Calculations on MeOH adsorbed on hydroxylated α-Al2O3(0001), with 5.1 terminal OH and 5.1 bridging OH per nm² (coverage 0.73 per nm², intact) with ωB97M-V//r2SCAN+rVV10 (remark: not checked against measurements; a bond of the surface opens) yield an adsorption energy (negative if bound) of -1.07 eV.

Calculations on substitutional Mg on the Si site at a pure-edge threading dislocation (b = a) in SiC in P6₃mc, No. 186 (4H polytype, Burgers vector 1/3⟨11-20⟩, line along [0001], glide plane (1-100), lowest core structure found, one defect per 10.1 Å of line) with dielectric-dependent r2SCAN hybrid on r2SCAN geometries (remark: the same calculation in r2SCAN missed its lab check in Si; may not be converged with the cell's size; a better reconstructed core would probably bind less) yield a binding energy to the dislocation (positive = attractive) for a mid-gap Fermi level, charge state 0 at the core and -2 in the bulk of 3.23 eV.

With r2SCAN+rVV10 on rescaled r2SCAN geometries, we obtain for He trapped at a vacancy of Co in CoAl in Pm-3m (He next to 8 Al and 6 Co) (remark: not checked against measurements; run without spin, though r2SCAN would give the crystal moments) an E_b of interstitial He to the vacancy (no ZPE, E_b > 0 for attraction) of 3.80 eV and a He–vacancy binding energy (relative to interstitial He, positive for attraction, with r2SCAN ZPE correction) of 3.80 eV.

Calculations on interstitial Ca in amorphous Al₃O₃N (mean over cells' lowest sites) with HSE06 on r2SCAN geometries (remark: not checked against measurements; a learned potential made the glass; a charge between them is left out, as it didn't stay on the guest) yield a trap level E_t − E_v (0/2+) of 3.45 eV.